r2SCAN+D3(BJ) predicts that orthorhombic PbZn3S2Se2 (Cmm2) has a calculated band gap of 1.12 eV. DSH gives MgI2 (R-3m) a calculated band gap of 5.35 eV. CAM-B3LYP gives trigonal CaVZnF6 (P312) (+3.6% biaxial strain in (0001), no Poisson relaxation) a calculated band gap of 6.07 eV. GW (G0W0 from HSE06) predicts that trigonal HfSnS4 (P3m1) (biaxial ε_∥ = +1.5%, (0001) plane) has a calculated band gap of 2.32 eV.